Compound & Case & Functional & Remark & log10 of that cell's dilute-gas permeability in mol/(m s Pa) at 200 °C & log10 of that cell's dilute-gas permeability in mol/(m s Pa) at 400 °C & log10 of that cell's dilute-gas permeability in mol/(m s Pa) at 900 °C \\
\hline
glassy SiO2 of low density & one HCl molecule, closest guest–host pair H···O at 1.67 Å, in one cell's bottleneck, bounded by a ring of 9 Si plus 9 O and centred 2.44 Å from the nearest atom of the glass without the guest & transition-state theory on r2SCAN+rVV10 & not checked against measurements; the glass is a bond-switching model; the top is approximate, as no saddle converged; uncertain by an order of magnitude or more; a real film may be far more permeable & -14.9 & -14.9 & -14.8 \\